We ran optB88-vdW on AgGaP2S6 (C2) and found that its cell volume per atom is 21 Å3/atom.